[vdW-DF] orthorhombic ordered MgTe₀.₂Se₀.₈ (Immm), -1% biaxial strain in the (100) plane: calculated Eg = 1.22 eV
[GW (G₀W₀@r²SCAN)] tetragonal SrLaGaO₄ (strontium lanthanum gallate) (I4mm), on the lattice of SrLaAlO4: calculated Eg = 4.96 eV
[r²SCAN0] trigonal FeGe₂C₆P₆ (P3̄1m): calculated Eg = 1.96 eV
[TPSS] orthorhombic TaNbSbO₇F (Amm2): calculated Eg = 1.68 eV
[HSEsol] NiPd3InBi (P3m1): calculated Eg = 0.00 eV
[DFT-HSE06] cubic GaSb (gallium antimonide) (Fm3̄m): calculated Eg = 0.00 eV [lab value: GaSb (phase not stated): band gap 0.7 eV (direct, Γ15v-Γ1c transition)]
[DFT (LDA)] Pd6Ag2B (Fm-3m): calculated Eg = 0.00 eV
[DFT-PBEsol] tetragonal Mg₂TeSO₈ (P4̄m2): calculated Eg = 2.99 eV
[DFT-HSE06] half-Heusler ZrPdPb (F-43m): calculated Eg = 0.52 eV
[PBEsol+DMFT] RuAgPtNiAl4 (Pmmm): calculated Eg = 0.00 eV
[PBEsol+D3(BJ)] orthorhombic ordered Cd₀.₅Zn₀.₅Te (Pna2₁): calculated Eg = 0.81 eV
[SCAN0] NiAs-type MgS (P63/mmc): calculated Eg = 5.61 eV
[revTPSS] rhombohedral V₂Co₃NiSi₆ (R3m): calculated Eg = 0.00 eV
[DFT-PBEsol] CrNi7 (P4/mmm): calculated Eg = 0.00 eV
[DFT-HSE06] tetragonal PbHg₄S₃Te₂ (I4/mmm): calculated Eg = 0.00 eV
[DFT-PBEsol] Hf4MoSi3 (I4/mcm), +1.6% biaxial strain in the (110) plane: calculated Eg = 0.00 eV